PET-OMAD-S (machine-learned potential) run on zinc-blende CdO(110) slab, slab thickness = 7.2 Å finished: surface formation energy = 0.8 J/m²; vs expt.: CdO (Fm-3m): mean surface energy = 0.5 J/m² (rough surface enthalpy from heat of dissolution of powder, heat of solution calorimetry)
GGA-PBEsol run on In₂AlP₃(010) slab in Cc, slab thickness = 10.5 Å finished: surface formation energy = 0.7 J/m²
GGA-PBE run on Ga2AsSb in Pmc21, (010) surface, 7.3 Å film finished: surface formation energy = 0.4 J/m²
LDA run on LaMnAs(100) slab in P4/nmm, slab thickness = 10.0 Å (remark: doubtful: it includes the strain energy of another functional's geometry) finished: surface formation energy = 1.2 J/m²
PET-MAD-S 1.6 (machine-learned potential) run on NbSiC₂(101̄0) slab in P6₃mc, slab thickness = 11.0 Å finished: surface formation energy = 1.7 J/m²
PET-OMAD-S+D3(BJ) (machine-learned potential) run on Sc5AlN6 in C2/m, (100) surface, 14.1 Å film finished: surface formation energy = 3.5 J/m²
GGA-PBE run on MnP-type NiGe(100) slab, slab thickness = 7.9 Å (remark: doubtful: it includes the strain energy of another functional's geometry) finished: surface formation energy = 1.6 J/m²
GGA-PBE run on bcc Nb(111) slab, slab thickness = 7.5 Å (remark: doubtful: it includes the strain energy of another functional's geometry) finished: surface formation energy = 2.4 J/m²; vs expt.: Nb (Im-3m): mean surface energy = 2.21 J/m² (at melting point, in vacuum, zero creep)
optB88-vdW run on Sc₅InN₆(100) slab in C2/m, slab thickness = 14.3 Å (remark: doubtful: it includes the strain energy of another functional's geometry) finished: surface formation energy = 3.0 J/m²
GGA-PBE run on CoAuZn₂(110) slab in P4/mmm, slab thickness = 6.6 Å finished: surface formation energy = 1.1 J/m²
GGA-PBE run on Si₂CGe(100) slab in Pmn2₁, slab thickness = 6.5 Å (remark: doubtful: it includes the strain energy of another functional's geometry) finished: surface formation energy = 0.7 J/m²
SevenNet-l3i5 (machine-learned potential) run on hexagonal Ti₃Sn(0001) slab, slab thickness = 4.7 Å finished: surface formation energy = 1.0 J/m²
LDA run on RhCo in C2/m, (001) surface, 15.8 Å film (remark: doubtful: it includes the strain energy of another functional's geometry) finished: surface formation energy = 3.1 J/m²
SevenNet-l3i5 (machine-learned potential) run on AlSb in F-43m, (110) surface, 17.4 Å film finished: surface formation energy = 0.5 J/m²
GGA-PBEsol run on MnGaGe(100) slab in P4/nmm, slab thickness = 9.9 Å (remark: doubtful: it includes the strain energy of another functional's geometry) finished: surface formation energy = 1.4 J/m²
LDA run on pyrite-type PtSb2 in Pa-3, (001) surface, 13.1 Å film (remark: doubtful: it includes the strain energy of another functional's geometry) finished: surface formation energy = 0.9 J/m²
GGA-PBE run on Mg₃Zn₂HgO₆(100) slab in C2, slab thickness = 9.8 Å (remark: doubtful: it includes the strain energy of another functional's geometry) finished: surface formation energy = 1.1 J/m²
MS2 run on Pb₅SnSe₆(010) slab in C2/m, slab thickness = 6.4 Å (remark: doubtful: it includes the strain energy of another functional's geometry) finished: surface formation energy = 0.5 J/m²
PET-OMat-S (machine-learned potential) run on Ir₃Rh(010) slab in C2/m, slab thickness = 8.1 Å finished: surface formation energy = 2.7 J/m²
GGA-PBE run on Hf₂Cd(001) slab in I4/mmm, slab thickness = 20.6 Å finished: surface formation energy = 2.5 J/m²
LDA run on In₄AlP₃As₂(112̄0) slab in R3m, slab thickness = 6.2 Å finished: surface formation energy = 0.8 J/m²
optB88-vdW run on GaAlO₃(101̄1) slab in R3̄, slab thickness = 16.1 Å (remark: doubtful: it includes the strain energy of another functional's geometry) finished: surface formation energy = 2.2 J/m²
r²SCAN run on CsCl-type KI(110) slab, slab thickness = 12.3 Å (remark: doubtful: it includes the strain energy of another functional's geometry) finished: surface formation energy = 0.2 J/m²; vs expt.: KI (Fm-3m): surface energy = 0.139 J/m² ((001) face, extrapolated to 0 K, cleavage or contact angle)
PET-OMat-S (machine-learned potential) run on Zr₂AlC MAX phase(112̄0) slab, slab thickness = 6.5 Å finished: surface formation energy = 1.7 J/m²